Calculated properties

Calculations on zirconium nickel stannide half-Heusler with r2SCAN yield a formation energy from the elements of -0.8 eV per atom.

With r2SCAN, we obtain for the (100) face of Sc2SnO4 in Pnma, #62 a surface energy of 0.4 J/m2.

Calculations on InWO4 in Pnma with r2SCAN yield a volume per atom of 17 Å3/atom.

With r2SCAN, we obtain for hafnium germanate (HfGeO4) in I41/amd, #141 (temperature: 300) a c-axis phonon thermal conductivity κ_ph at room temperature (Boltzmann transport equation, r²SCAN meta-GGA) of 14.35 W/m·K and a r2SCAN lattice thermal conductivity to linear CTE ratio κ_L/α at room temperature of 4.69 MW/m.